adsorbed gold cluster of 4 atoms on the clean Ti-terminated TiN(111) surface, lowest heaped or upright form by DFT-PBEsol (remark: the slab's magnetism may be an artefact) -> smallest Au-Au separation within the cluster 2.71 angstrom, nearest-neighbour distance to surface Ti 2.66 angstrom, cluster net charge from Bader analysis -2.47 e, Σm_Hirshfeld over the cluster atoms (spin only) 0.0 μ_B, cluster adhesion energy referenced to the unrelaxed gas-phase cluster in its supported shape (positive means bound) 11.37 eV